formula, functional, remark, result
"β-Al0.5In0.25Ga1.25O3/β-(AlxGa1−x)2O3 (x = 0.25), (−201) orientation, at the in-plane lattice constant of β-Ga2O3", a dielectric-dependent hybrid + SOC, this method failed a lab check: barrier for holes, hole barrier from the first layer into the second 0.164 eV
"Cd0.25Mg0.75S0.8125Se0.1875/AlAs1−xPx (x = 0.625), (110) orientation, at the in-plane lattice constant of GaAs0.8125P0.1875", HSE06 + SOC, -, hole barrier from the first layer into the second -1.37 eV; theoretical first layer's gap 3.44 eV; theoretical second layer's gap 2.03 eV
β-Al0.5In0.25Ga1.25O3/β-Al1.5In0.25Ga0.25O3 on β-Al0.5Ga1.5O3(−201), a dielectric-dependent hybrid + SOC, this method failed a lab check: barrier for holes, hole barrier from the first layer into the second 0.344 eV
"AlAs1−xPx (x = 0.9375)/Si1−xGex (x = 0.875), (110) orientation, at the in-plane lattice constant of GaAs0.8125P0.1875", HSE06 + SOC, -, hole barrier from the first layer into the second -1.53 eV; theoretical first layer's gap 2.06 eV; theoretical second layer's gap 0.854 eV
"AlxGa1−xN (x = 0.625)/AlxGa1−xN (x = 0.75), (0001) orientation, at the in-plane lattice constant of GaN", HSE06 + SOC, this method failed a lab check: barrier for holes, hole barrier from the first layer into the second 0.0613 eV
"PbZrxTi1−xO3 (x = 0.5)/KTaO3, (001) orientation, at the in-plane lattice constant of YLuO3", a dielectric-dependent hybrid + SOC, -, hole barrier from the first layer into the second 0.889 eV; theoretical first layer's gap 3.16 eV; theoretical second layer's gap 3.61 eV
"β-Al0.25In0.25Ga1.5O3/β-AlInxGa1−xO3 (x = 0.5), (010) orientation, at the in-plane lattice constant of β-Al0.25In0.25Ga1.5O3", a dielectric-dependent hybrid + SOC, this method failed a lab check: barrier for holes, hole barrier from the first layer into the second 0.0803 eV
"InxGa1−xN (x = 0.375)/InxGa1−xN (x = 0.1875), (0001) orientation, at the in-plane lattice constant of In0.375Ga0.625N", HSE06 + SOC, this method failed a lab check: barrier for holes, hole barrier from the first layer into the second 0.103 eV
"GaAs1−xPx (x = 0.5)/MgS, (110) orientation, at the in-plane lattice constant of Ge", HSE06 + SOC, -, hole barrier from the first layer into the second 2.51 eV; theoretical first layer's gap 1.64 eV; theoretical second layer's gap 4.53 eV
"BiAlxSc1−xO3 (x = 0.75)/NaSbO3, (001) orientation, at the in-plane lattice constant of LaAlO3", a dielectric-dependent hybrid + SOC, -, hole barrier from the first layer into the second 1.92 eV; theoretical first layer's gap 3.27 eV; theoretical second layer's gap 4.08 eV
Al0.5625Ga0.4375N/In0.125Al0.875N on ZnO(0001), HSE06 + SOC, this method failed a lab check: barrier for holes, hole barrier from the first layer into the second 0.177 eV
"AlxGa1−xN (x = 0.125)/InxGa1−xN (x = 0.375), (10−10) orientation, at the in-plane lattice constant of In0.125Ga0.875N", HSE06 + SOC, this method failed a lab check: barrier for holes, hole barrier from the first layer into the second -0.307 eV
"AlxGa1−xN (x = 0.625)/GaN, (0001) orientation, at the in-plane lattice constant of GaN", HSE06 + SOC, this method failed a lab check: barrier for holes, hole barrier from the first layer into the second -0.362 eV
"AlxGa1−xN (x = 0.625)/AlN, (10−10) orientation, at the in-plane lattice constant of Al0.5625Ga0.4375N", HSE06 + SOC, this method failed a lab check: barrier for holes, hole barrier from the first layer into the second 0.367 eV
"AlxGa1−xAs (x = 0.3125)/ZnSe1−xTex (x = 0.1875), (110) orientation, at the in-plane lattice constant of GaAs", HSE06 + SOC, -, hole barrier from the first layer into the second 0.439 eV; theoretical first layer's gap 1.72 eV; theoretical second layer's gap 2.02 eV
"La0.5Y0.5Sc0.75Lu0.25O3/LaScO3, (001) orientation, at the in-plane lattice constant of LaScO3", a dielectric-dependent hybrid + SOC, -, hole barrier from the first layer into the second 0.225 eV; theoretical first layer's gap 6.14 eV; theoretical second layer's gap 6.17 eV
"In0.1875Ga0.8125As0.0625Sb0.9375/In0.25Al0.5625Ga0.1875As0.25Sb0.75, (001) orientation, at the in-plane lattice constant of GaSb", HSE06 + SOC, -, hole barrier from the first layer into the second 0.379 eV; theoretical first layer's gap 0.380 eV; theoretical second layer's gap 1.08 eV
β-In0.25Ga1.75O3/β-Al1.5Ga0.5O3 on β-Al1.25In0.25Ga0.5O3(010), a dielectric-dependent hybrid + SOC, this method failed a lab check: barrier for holes, hole barrier from the first layer into the second 0.137 eV
"SrTiO3/NaSbO3, (001) orientation, at the in-plane lattice constant of NdGaO3", a dielectric-dependent hybrid + SOC, -, hole barrier from the first layer into the second 1.16 eV; theoretical first layer's gap 3.52 eV; theoretical second layer's gap 3.60 eV
AgNbO3/CaSnO3 on LSAT(001), a dielectric-dependent hybrid + SOC, -, hole barrier from the first layer into the second 1.76 eV; theoretical first layer's gap 2.04 eV; theoretical second layer's gap 5.33 eV
PbZr0.25Sn0.75O3/Ba0.5Sr0.5Zr0.25Hf0.75O3 on PbZr0.25Sn0.75O3(001), a dielectric-dependent hybrid + SOC, -, hole barrier from the first layer into the second 0.915 eV; theoretical first layer's gap 3.79 eV; theoretical second layer's gap 5.88 eV
"PbTiO3/NaTaxSb1−xO3 (x = 0.5), (001) orientation, at the in-plane lattice constant of CaTiO3", a dielectric-dependent hybrid + SOC, -, hole barrier from the first layer into the second 2.17 eV; theoretical first layer's gap 2.16 eV; theoretical second layer's gap 5.56 eV
"LaScO3/Sr0.5Pb0.5Sn0.5Ge0.5O3, (001) orientation, at the in-plane lattice constant of LaScO3", a dielectric-dependent hybrid + SOC, -, hole barrier from the first layer into the second -0.410 eV; theoretical first layer's gap 6.17 eV; theoretical second layer's gap 2.38 eV
"Ge/Zn0.5Mg0.5S0.5Se0.5, (110) orientation, at the in-plane lattice constant of GaAs", HSE06 + SOC, -, hole barrier from the first layer into the second 2.30 eV; theoretical first layer's gap 0.711 eV; theoretical second layer's gap 3.23 eV